Calculated properties

Compound & Symmetry & Case & experimental value & Functional & Remark & Result \\
\hline
AsPSe3 & C2/m & - & - & optB88-vdW & - & lowest optical phonon frequency at Γ (imaginary shown as negative) 48.67 cm⁻¹ \\
ordered Mg0.5Zn0.5Te & P-4m2 & - & - & DFT (LDA) & doubtful & lowest optical phonon frequency at Γ (imaginary shown as negative) 65.38 cm⁻¹ \\
ordered Sn0.5Si0.5O2 & I-4 & (110) in-plane biaxial strain of +1%, no out-of-plane cell relaxation & - & DFT-PBEsol & - & lowest optical phonon frequency at Γ (imaginary shown as negative) 113.9 cm⁻¹; average electronic part of the relative permittivity 2.603; static refractive index n(0) averaged over directions 1.613 \\
HfV3O8 & Pmmm & - & - & PET-OMat-S (machine-learned potential) & - & lowest optical phonon frequency at Γ (imaginary shown as negative) 35.03 cm⁻¹ \\
Sn3SSe2 & P-3m1 & under an applied pressure of 4.5 GPa & - & vdW-DF-C09 & - & lowest optical phonon frequency at Γ (imaginary shown as negative) 74.54 cm⁻¹ \\
ZrGeO4 & Pmn21 & - & - & rigid-ion Morse (force field) & - & lowest optical phonon frequency at Γ (imaginary shown as negative) 95.58 cm⁻¹ \\
Ag2CO3 & C2/m & at the lattice parameters of Na2CO3 & - & DFT-PBEsol & - & lowest optical phonon frequency at Γ (imaginary shown as negative) -194.4 cm⁻¹ \\
FeHf2NbO8 & Cmm2 & - & - & PET-OMat-S (machine-learned potential) & - & lowest optical phonon frequency at Γ (imaginary shown as negative) 65.63 cm⁻¹ \\
tetragonal PbTiO3 & - & ε_biax = -2% in the (001) plane & unstrained PbTiO3 (P4mm): electronic permittivity = 7 (300 K), refractive index = 2.668 (ceramic, at 633 nm) & DFT-r2SCAN & - & lowest optical phonon frequency at Γ (imaginary shown as negative) 101.9 cm⁻¹; average electronic part of the relative permittivity 5.795; static refractive index n(0) averaged over directions 2.407; extraordinary minus ordinary refractive index -0.040 \\
Rb3NbO8 & I-42m & - & - & DFT-PBE & - & lowest optical phonon frequency at Γ (imaginary shown as negative) 32.34 cm⁻¹; average electronic part of the relative permittivity 2.691; static refractive index n(0) averaged over directions 1.640; extraordinary minus ordinary refractive index -0.013 \\
monoclinic InSe & C2/m & - & - & PBE+D3(BJ) & - & lowest optical phonon frequency at Γ (imaginary shown as negative) 51.73 cm⁻¹ \\
wurtzite InSb & P63mc & -0.75% uniaxial strain parallel to [1-100] & - & DFT-PBEsol & - & lowest optical phonon frequency at Γ (imaginary shown as negative) 28.42 cm⁻¹ \\